Task: estimate the LDA result for tetragonal BiOCl in P4/nmm (uniaxial [001] strain of -1%).
Answer: elastic strain energy 0.308 meV atom⁻¹ and axial stress under uniaxial loading (tensile positive) -0.541 GPa

Q: What does MACE-MPA-0 (machine-learned potential) give for Ca2FeSbO6 in P21/m (+1.5% biaxial strain in the (100) plane) (remark: not the ground state)?
A: The elastic strain energy is 4.545 meV atom⁻¹ and the average in-plane stress (tensile positive) is 3.912 GPa.

Task: estimate the r2SCAN result for Ba2HfRuO6 in P4/mmm (biaxial ε∥ = -1.6%, (001) plane) (remark: not the ground state; doubtful).
Answer: elastic strain energy 7.080 meV atom⁻¹

Q: What does PBEsol give for ScTaPd6 in P4/mmm (uniaxial [001] strain of +4.5%)?
A: The elastic strain energy is 18.65 meV atom⁻¹ and the axial stress under uniaxial loading (tensile positive) is 9.094 GPa.

Q: What does PET-OMat-S (machine-learned potential) give for Ti8CN7 in Cmmm (+3% (001) biaxial strain, out-of-plane dimension fixed)?
A: The elastic strain energy is 32.38 meV atom⁻¹ and the average in-plane stress (tensile positive) is 16.32 GPa.

Task: estimate the GFN1-xTB (tight binding) result for Ga7AlP6Sb2 in Pm (biaxial ε∥ = -3%, (001) plane).
Answer: elastic strain energy 15.95 meV atom⁻¹ and average in-plane stress (tensile positive) -3.713 GPa

Task: estimate the GFN1-xTB (tight binding) result for Co3NiSi8 in C2/m (biaxial ε∥ = +0.5%, (001) plane).
Answer: elastic strain energy 0.344 meV atom⁻¹ and average in-plane stress (tensile positive) 0.790 GPa

Q: What does GFN1-xTB (tight binding) give for TiS3 in P21/m (biaxial ε∥ = +0.75%, (001) plane) (remark: doubtful)?
A: The elastic strain energy is 0.858 meV atom⁻¹ and the average in-plane stress (tensile positive) is 1.119 GPa.

Task: estimate the PBEsol result for rock-salt TaC in Fm-3m (+3% strain along [001], no Poisson relaxation) (remark: doubtful).
Answer: elastic strain energy 22.89 meV atom⁻¹

Q: What does PBE+D3(BJ) give for ordered GaP0.5Sb0.5 in P-4m2 (biaxial ε∥ = +2%, (001) plane)?
A: The elastic strain energy is 6.078 meV atom⁻¹ and the average in-plane stress (tensile positive) is 1.947 GPa.

Task: estimate the PET-MAD-S 1.6 (machine-learned potential) result for Ir2Au2Ga3Al3 in Pm (uniaxial [001] strain of +1.6%).
Answer: elastic strain energy 2.141 meV atom⁻¹ and axial stress under uniaxial loading (tensile positive) 2.583 GPa

Q: What does PET-OMat-S (machine-learned potential) give for Sc2InAl2N5 in Immm (uniaxial [100] strain of +3%)?
A: The elastic strain energy is 10.74 meV atom⁻¹ and the axial stress under uniaxial loading (tensile positive) is 10.39 GPa.

Q: What does SCAN give for In3GaSe2S2 in P3m1 (biaxial ε∥ = +3%, (0001) plane) (remark: doubtful: it includes the strain energy of another functional's geometry)?
A: The elastic strain energy is 15.01 meV atom⁻¹.

Q: What does Tersoff (force field) give for Ge3Si in C2/m (+0.8% biaxial strain in the (100) plane)?
A: The elastic strain energy is 1.652 meV atom⁻¹ and the average in-plane stress (tensile positive) is 1.495 GPa.

Task: estimate the r2SCAN result for Sn2GeSe3 in P-3m1 (+4.5% shear strain between [11-20] and [0001]).
Answer: elastic strain energy 8.502 meV atom⁻¹ and shear stress τ 2.380 GPa

Q: What does MACE-MPA-0+D3(BJ) (machine-learned potential) give for In5AlN4P2 in Cm (uniaxial [100] strain of +2.4%)?
A: The elastic strain energy is 2.830 meV atom⁻¹ and the axial stress under uniaxial loading (tensile positive) is 2.210 GPa.

Task: estimate the rigid-ion Morse (force field) result for Ba2SrTi3O9 in Cm (biaxial ε∥ = +1.5%, (001) plane) (remark: doubtful).
Answer: elastic strain energy 3.728 meV atom⁻¹ and average in-plane stress (tensile positive) 3.103 GPa

Q: What does EAM (force field) give for Fe3CoPt4 in C2/m (+1% strain along [001], no Poisson relaxation)?
A: The elastic strain energy is 1.247 meV atom⁻¹ and the axial stress under uniaxial loading (tensile positive) is 3.091 GPa.

Q: What does r2SCAN give for Ru2PtAg in P3m1 (+3% (0001) biaxial strain, out-of-plane dimension fixed) (remark: doubtful)?
A: The elastic strain energy is 43.62 meV atom⁻¹.

Task: estimate the bond-order (force field) result for Cd3SeTe2 in P3m1 (uniaxial [0001] strain of +1%).
Answer: elastic strain energy 0.578 meV atom⁻¹ and axial stress under uniaxial loading (tensile positive) 0.573 GPa

Q: What does PET-OMAD-S (machine-learned potential) give for IrNiSi2 in Pmm2 (+2% (001) biaxial strain, out-of-plane dimension fixed)?
A: The elastic strain energy is 13.53 meV atom⁻¹ and the average in-plane stress (tensile positive) is 8.291 GPa.

Q: What does MACE-MPA-0 (machine-learned potential) give for Zr3O in P6322 (uniaxial [11-20] strain of -1.5%)?
A: The elastic strain energy is 1.924 meV atom⁻¹ and the axial stress under uniaxial loading (tensile positive) is -2.183 GPa.

Q: What does MACE-MPA-0+D3(BJ) (machine-learned potential) give for ordered Hf0.25Zr0.75Se2 in P-3m1 (biaxial ε∥ = +1%, (0001) plane)?
A: The elastic strain energy is 1.848 meV atom⁻¹ and the average in-plane stress (tensile positive) is 1.187 GPa.

Q: What does MEAM (force field) give for Fe3Co2 in Fmmm (biaxial ε∥ = -1%, (100) plane)?
A: The elastic strain energy is 1.289 meV atom⁻¹ and the average in-plane stress (tensile positive) is -1.760 GPa.